First-principles data

According to DFT-r2SCAN, neutral Ir on the Cr site in Ti2CrIr (#123) (32-atom simulation cell, with respect to the elemental phases) (remark: doubtful: the cells may be in different spin or electronic states, so their differences needn't come from the stated change) has a defect formation energy of -3.3 eV.
According to DFT-r2SCAN, Pb4Sn2S2TeSe3 (#38) has a CBM effective mass of 1.24 m0.
According to r2SCAN+rVV10, Mn8Si (#139) has a DOS within ~0.4 eV of EF of 1.127 states/eV per atom.
According to DFT-PBEsol, MgTa3Fe8 (#8) (remark: doubtful: it relaxed to a cell whose proportions differ from the given one's by over 8%) has a DOS within ~0.4 eV of EF of 1.009 states/eV per atom, a spin polarization near EF of -10.46 % and a highest spin magnetic moment among all atomic sites of 1.653 μ_B.
According to DFT-HSE06, ordered Mg0.5Cd0.5Te(010) surface (#12) (film 8.4 angstroms in thickness) (remark: doubtful: it includes the strain energy of another functional's geometry) has a surface energy σ of 0.3 J/m^2.
According to DFT-PBEsol, Ta4Pb4SeS7 (#8) has a volume per atom of 22 Å³ per atom.
At the DFT-r2SCAN level, neutral Bi on the Li site (site 2 of 2) in Li2AgBiCl6 (#146) (30-atom simulation cell, with respect to the elemental phases) shows a defect formation energy of 3.8 eV.
According to DFT-HSE06, a P atom occupying a Se lattice site in BaAg2SnS3Se (#1) (substituted fraction x = 1/4) has a calculated max. energy gap near EF of 1.108 eV and a calculated gap between the highest occupied and lowest unoccupied levels of 0.000 eV.
According to DSH, Pb substituting for Cr in CrAsO4 (Pnma) (1 in 8) has a net magnetic moment of the simulation cell (spin only) of 20 μ_B and a highest spin magnetic moment among all atomic sites of 2.955 μ_B.
According to MACE-MPA-0 (machine-learned potential), V2FeNiSn2 (I-42d) has a formation energy of 0.0 eV/atom.
At the rev-vdW-DF2 level, HfIr2Zn (Fm-3m) (remark: doubtful) shows a DOS within ~0.4 eV of EF of 0.176 states/eV per atom.
According to DFT-PBEsol, neutral S on the Ga site (next to 1 Ga, 2 S and 1 Se) in a sheet of ordered GaSe0.5S0.5 (32-atom simulation cell, with respect to the elemental phases) has a defect formation energy of 2.8 eV.
At the DFT (LDA) level, Pd3AgCu2(10-10) surface (#164) (film 7.1 angstroms in thickness) (remark: doubtful: it includes the strain energy of another functional's geometry) shows a surface energy σ of 2.1 J/m^2.
According to DFT (LDA), Mg3Y3PtPd2(10-10) surface (#189) (film 19.0 angstroms in thickness) (remark: doubtful: it includes the strain energy of another functional's geometry) has a surface energy σ of 1.3 J/m^2.
According to Stillinger-Weber (force field), Cd2Zn2S3Te (#156) has a volume per atom of 24 Å³ per atom.
At the DFT-PBEsol level, a neutral Ar interstitial in SrPd2In (P63/mmc) (32-atom cell, from the pure elements) shows a defect formation energy of 2.3 eV.